Crystal, Symmetry, Theory, ΔH_f [eV/atom], measured
Ga₂Mg₂O₃, P3̄m1, r2SCAN, -2.13, -
NiBTe3, P-3, r2SCAN+rVV10, -0.03, -
Cu₂PSe₄F, C2, r2SCAN+rVV10, -0.41, -
Zn₄Mg₄CaP₆, P3̄m1, r2SCAN, -0.71, -
Zr₂SrN₂S₂, R3̄m, r2SCAN, -2.01, -
Cr₂C₃O₉, P3̄c1, r2SCAN+U+rVV10, -1.73, -
AgSbSe, Pbca, r2SCAN+rVV10, -0.10, -
Ir₃BSb, P1̄, r2SCAN+rVV10, -0.14, -
Ni₃MoTi₄, Im3̄m, r2SCAN, -0.31, -
IrCa₃O₆, R3̄, r2SCAN, -2.36, -
Ti₄CaO₉, P4/n, r2SCAN, -3.26, -
TiGa₂O₄Se, Pbcm, r2SCAN+U+rVV10, -2.22, -
Al₂CaC₂, P3̄m1, r2SCAN, -0.36, -
Mn₂NdGe₂, I4/mmm, r2SCAN, -0.62, -
lutetium oxide, R3̄c, r2SCAN, -3.82, "Lu2O3 (cubic, Ia-3): formation enthalpy -1878.2 kJ/mol (298 K)"
Zr3MnC, P4/nmm, r2SCAN, -0.33, -